Computed values

1. ZnGa$_2$SnAs$_4$ (space group I$\bar{4}$2m): r²SCAN calculated electronic band gap 0.58 eV
2. Mg$_2$AgAlSe$_4$ (space group I$\bar{4}$2m), ε$_{biax}$ = +1.6% in the (001) plane: PBEsol volume per atom 25.3 Å³ per atom
3. Pt$_6$CuSb (space group Fm$\bar{3}$m): HSE06 (remark: doubtful: the average over energy may be far from the value at the Fermi level itself, and can even change the other way) density of states N(E) averaged over approximately E$_F$ ± 0.2 eV 0.471 states/eV per atom
4. D022 TaNi$_3$ (space group I4/mmm): HSE06 (remark: doubtful: it includes the strain energy of another functional's geometry) formation energy from the elements -0.31 eV atom⁻¹
5. LaFe2Ga2 (space group I4/mmm): LDA (remark: doubtful: it includes the strain energy of another functional's geometry) formation energy from the elements -0.17 eV atom⁻¹
6. FrAlS$_2$ (space group C2/c): PBEsol minimum optical phonon frequency ω$_{min}$ at the Γ point (imaginary modes negative) 30.34 cm^-1, average electronic part of the relative permittivity 3.720, directionally averaged long-wavelength refractive index 1.929
7. Co4N (space group Pm-3m): r2SCAN+SOC net spin moment 1.35 Bohr magnetons per atom
8. Mg$_6$IrCu$_2$ (space group P$\bar{3}$m1): PET-OMAD-S (machine-learned potential) Voigt–Reuss–Hill shear modulus 18.22 GPa, VRH Young's modulus 49.77 GPa, elastic stiffness coefficient c$_{11}$ 124.8 GPa, elastic stiffness coefficient c$_{12}$ 48.10 GPa, elastic stiffness coefficient c$_{13}$ 23.18 GPa, elastic stiffness coefficient c$_{33}$ 120.3 GPa
9. Ga7PAs6 (space group I-4m2): PBEsol electron band mass 0.04 m0
10. CsAlSe$_3$ (space group Cc), +1.6% biaxial strain in (001), no Poisson relaxation: B3LYP minimum optical phonon frequency ω$_{min}$ at the Γ point (imaginary modes negative) 15.14 cm^-1
11. LuRhAu$_2$ (space group P4/mmm): BEEF-vdW (remark: without LO-TO splitting) maximum zone-center phonon frequency (no LO-TO splitting) 148 cm^-1
12. Ba$_2$Al$_7$Ge (space group P$\bar{4}$m2): r2SCAN+SOC formation energy from the elements -0.29 eV atom⁻¹
13. SrPtH$_4$ (space group Immm): r²SCAN electron band mass 0.30 m0
14. Y$_2$S$_3$ (space group P$\bar{3}$m1): SevenNet-0 (machine-learned potential) (remark: without LO-TO splitting) maximum zone-center phonon frequency (no LO-TO splitting) 284 cm^-1
15. Ba$_2$CuZn (space group R3m): optPBE-vdW calculated electronic band gap 0.00 eV
16. ScPt$_2$Cu (space group I4/mmm): HSE06 compression modulus 174 GPa